Simulation summary

Q: What does r²SCAN+rVV10 give for the AlCl3 adsorption complex on clean Ti(0001) (adsorbed as the whole molecule, 0.84 per square nanometre) (remark: this method missed its lab check; may include a change of the slab's magnetic state; the slab's magnetism is unchecked; the slab's magnetism is probably much exaggerated; counts from the monomer, though the vapour can be largely dimers; at best metastable, as a reacted form is lower in r2SCAN+rVV10)?
A: The binding energy to the surface (negative if bound) is -3.17 eV.

Q: What does r²SCAN+rVV10 give for wurtzite AlN alloyed with Ca and Hf at 16.7% and 16.7% of the cation sites, respectively ((0001) film, -1% biaxial strain, one Al32Ca8Hf8N48 SQS) (remark: this method missed its lab check)?
A: The ε∞ (E ⊥ c) is 4.95 and the ε∞ (E ∥ c) is 5.11.

Task: estimate the transition-state theory on ωB97M(2)//PBE0-D3(BJ) result for the gas-phase reaction SiH3(NEt2) + NH3 → SiH3(NH2) + HNEt2 (remark: not checked against measurements; the barrier from the reactants' complex may be much higher).
Answer: lg(k′/s⁻¹) at 200 °C and 100 Pa coreactant partial pressure, pseudo-first-order -11.1, lg(k′/s⁻¹) at 300 °C and 100 Pa coreactant partial pressure, pseudo-first-order -8.9 and lg(k′/s⁻¹) at 400 °C and 100 Pa coreactant partial pressure, pseudo-first-order -7.3

Q: What does transition-state theory on r²SCAN+rVV10 give for the reaction GaCl3 → GaCl2* + Cl* at a full inhibitor layer of butanethiol (bound by BuSH → C4H9S* + ½ H2; 5.9 per nm²) on bare Mo(110) (1.54 nm² cell, gas at 10 Pa) (remark: not checked against measurements; from a constrained structure, not a true saddle; other bonds change too; the inhibitors move aside, over an unknown barrier; the top may be a constrained point on the way into the layer; with estimated vibrations)?
A: The base-10 logarithm of the Arrhenius A factor for reaction from the adsorbed precursor state in s⁻¹ at 250 °C is 12.1 and the log10 of the first-order rate constant for reaction of the adsorbed species, in s⁻¹, at 250 °C is -6.6.

Q: What does r2SCAN give for an O atom (bonded to 1 Ga and 2 Zn; 3.28 Å from the defect) at an O vacancy holding one H (charge +1; as H on metal; the missing O was bonded to 2 In and 1 Zn; nearest metals In at 2.0 Å, Zn at 2.1 Å, In at 2.1 Å, Ga at 3.5 Å and In at 3.5 Å) in amorphous oxide with a metal composition of In:Ga:Zn = 4:2:3 (remark: such values missed their lab check; a learned potential made the glass)?
A: The nuclear quadrupole coupling constant C_Q of ¹⁷O is 4.48 MHz and the EFG asymmetry parameter η is 0.29.

Task: estimate the r²SCAN+rVV10 result for the reaction Si-N + H2O → Si-OH + H-N of one molecule with one Si-N bond in amorphous Si2N2O (at the bond with the lowest transition state found) (remark: barely checked against measurements; a learned potential made the glass; probably about 0.2 eV too low, to judge by coupled cluster on molecules).
Answer: activation energy E_a from the lowest-energy pre-reaction state at the bond 0.41 eV

Q: What does LAK + defect scattering theory give for an Al vacancy in Ni2Al3 (P-3m1, #164) (aluminum site, Wyckoff 1a) (remark: not checked against measurements)?
A: The Tr(Δρ_0)/(3c) (c → 0) is 17.2 μΩ cm per at.%.

Q: What does transition-state theory on rev-vdW-DF2//r²SCAN+rVV10 give for the reaction MoCl5 → MoCl4* + Cl* at a full inhibitor layer of butanethiol (bound by BuSH → C4H9S* + ½ H2; 5.7 per nm²) on clean (0001) surface of ruthenium (A = 1.57 nm², P = 10 Pa) (remark: not checked against measurements; each molecule is taken to wait as the bound ion; from a constrained structure, not a true saddle; its electronic state is in doubt; the adsorbed precursor is ionized, so this holds only at about one per cell; the inhibitors move aside, over an unknown barrier; the top may be a constrained point on the way into the layer; with estimated vibrations)?
A: The log10 of the net rate per site in s⁻¹ at 250 °C, ignoring competing reactions is -15.1, the log10 of the net rate per site in s⁻¹ at 400 °C, ignoring competing reactions is -11.9 and the log10 of the net rate per site in s⁻¹ at 550 °C, ignoring competing reactions is -9.8.